Simulation summary

KYO$_2$ [R$\bar{3}$m] / r²SCAN / r2SCAN-calculated ε$_{inf}$ 3.34
ScNiSi$_2$ [Cmcm] / r²SCAN / magnetic moment 0.00 μB per atom
scandium niobate [I4$_1$md] / r²SCAN / mass per unit volume 4.70 g cm⁻³ / signed distance to the hull of all other phases (positive above) 38 meV atom⁻¹ / cohesive energy of the solid 6.96 eV/atom
LaRuSn [P4/nmm] / r²SCAN / magnetic moment 0.00 μB per atom
As-doped ZnTe (10^19.35 cm⁻³) grown at 1000 °C with an anion share of 0.35 / HSE (33% exchange) with PBEsol spin-orbit shift / acceptor ionization energy 0.0481 eV
VCoNi$_2$ [Cmcm] / r²SCAN / magnetic moment 0.00 μB per atom
LaCuSe2 [P21/c] / HSE06 / calculated VBM–CBM gap 1.74 eV
UNbO$_5$F [P$\bar{1}$] / r2SCAN+rVV10 / mass per unit volume 6.17 g cm⁻³ / signed distance to the hull of all other phases (positive above) 34 meV atom⁻¹ / cohesive energy of the solid 6.63 eV/atom